First-principles data

crystal & symmetry & case & functional & result \\
\hline
Zr$_4$CoGa & P4/mcc & neutral Co vacancy, supercell of 24 atoms & DFT (LDA) & DOS near E$_F$ (about ±0.4 eV) 1.317 states/eV per atom \\
Ni$_8$CuAg$_5$ & Amm2 & - & DFT (r2SCAN) & ΔH$_f$ 0.2 eV atom⁻¹ \\
BaSr$_2$Cu & R$\bar{3}$m & (11$\bar{2}$0) surface plane, 10.9 Å slab & r2SCAN+SOC & DOS near E$_F$ (about ±0.2 eV) 1.286 states/eV per atom \\
Ti2Ir2In & P4/mbm & neutral In-on-Ir antisite, 40-atom cell & BLYP & DOS near E$_F$ (about ±0.4 eV) 0.616 states/eV per atom \\